Simulation summary

r²SCAN run on Al1 Rh2 Sc1 in Fm-3m finished: calculated band gap = 0.00 eV
r²SCAN run on Al1 Hf4 N3 in P63/mmc finished: calculated band gap = 0.00 eV
r2SCAN+U run on Mn2 O6 Pt1 in P21212 finished: calculated band gap = 0.34 eV
HSE run on Ba3 O10 Ru2 in P-1 finished: calculated band gap = 1.67 eV